Simulation summary

We ran DFT (r2SCAN) on a Ga atom (bonded to 4 O; 4.00 Å from the defect) at an O vacancy holding one H (charge -1; as H on metal; the missing O was bonded to 2 In and 1 Ga; nearest metals Ga at 1.5 Å, In at 1.8 Å, In at 2.3 Å, Zn at 3.1 Å and Zn at 3.2 Å) in amorphous InGaZnO4 (cooled at 3 K/ps) (remark: such values missed their lab check; a learned potential made the glass; it may ionize in a larger cell; metals trap two of the electrons, and in HSE06 such forms are almost never as stable as charge +1) and found that its ⁷¹Ga quadrupole coupling constant (C_Q) is 16.4 MHz and its quadrupolar asymmetry parameter ηQ is 0.39.